First-principles data

Ga,Nb-codoped polar orthorhombic ZrO2 (Pca2₁) with 6.25% Ga and 6.25% Nb on the cation sites, zero external stress, single Zr28Ga2Nb2O64 SQS cell, concerted ferroelectric switching by O migration across the cation layers via Pbcm | HSE06 on r²SCAN+rVV10 geometries (remark: not checked against measurements) | activation barrier for ferroelectric switching: 154.3 meV per formula unit
Pt_Si defect 1.4 Å beneath the Si-terminated MnP-type RhSi(011) surface, axis convention b < a < c, Pt relaxes away from the substitutional site | r²SCAN+rVV10 on rescaled rev-vdW-DF2 geometries (remark: the same calculation in rev-vdW-DF2 missed its lab check on pure metals) | Pt_Si defect formation energy with chemical potentials from solid Pt and solid Si: 2.58 eV | E_segr from a like site at 4.2 Å depth to this site (negative if exothermic): -0.64 eV